DFT results

At the rVV10 level, a sheet of HfS2Te2Zr (P2/m) (2L) shows a work function of 5.18 eV. According to r²SCAN, the (11-20) surface of RuCo2Ag (P3m1) (3.9 Å film) has a work function of 4.22 eV.